We ran r2SCAN meta-GGA on Si substituting for Co at the coincidence interface of B20 CoSi(001) with N-terminated TiN(111) (1 antisite/1.15 nm², 6:15 surface-cell match, twist angle 0°, strain in TiN of 1.5% and -2.4%) (remark: not checked against measurements; an idealized interface, with no sites tried inside the TiN; may not be fully relaxed; the host has moments that may be an artifact; the interface was relaxed in a higher electronic state) and found that its free-surface segregation energy from a substitutional site in bulk CoSi (negative if bound) (antisite atom on the TiN fracture surface) is -4.03 eV.